dimanganese boride (I4/mcm, #140), under an applied pressure of 8 GPa / HSE12s / lowest q = 0 optical phonon frequency ν_opt (minus sign if imaginary): -423.9 1/cm
IrB3 (P-6m2, #187) / r2SCAN / ρ_0λ within the basal plane: 11.40 10⁻¹⁶ Ω m² / ρλ along the c-axis: 3.859 10⁻¹⁶ Ω m²